DFT results

## B2 TiRu (Pm-3m)
MACE-MPA-0 (machine-learned potential) results
bulk modulus: 232 GPa

## RbLi6BiO6 (R-3m)
MACE-MPA-0 (machine-learned potential) results
bulk modulus: 89 GPa